crystal & method & remark & n-type barrier height [eV] & p-type barrier height [eV] \\
\hline
Pt₃Si/Ge(001) contact & r²SCAN with HSE06 band edges & - & 0.623 & 0.0301 \\
VP(101̄0) [P6₃/mmc]/LiO(101̄2) [P6₃/mmc] Schottky contact & r²SCAN+rVV10 with HSE06 band edges & this method failed a lab check: a barrier's change between two metals on one substrate & 0.926 & 3.44 \\